bare Cu(111) substrate, ordered monolayer of the thiol C11H25NS (R-SH → RS* + ½ H2, R = 11-aminoundecyl), 3.64 molecules per nm², 1 per cell by rev-vdW-DF2 (remark: this kind of calculation missed its lab check; without the metal adatoms that real thiolates bind; such changes were mostly too negative) -> ΔWF upon coating -0.35 eV